First-principles data

PBEsol on HSE06 geometries run on monoclinic hafnium oxide (space group P21/c), Ni incorporated on the Hf sublattice, charge -2, spin 1, about C1 symmetry, nucleus: Ni with 4 O at 1.97 to 2.20 Å, part of the defect and with the most spin (remark: not checked against measurements) finished: ⁶¹Ni quadrupole coupling constant = 8.83 MHz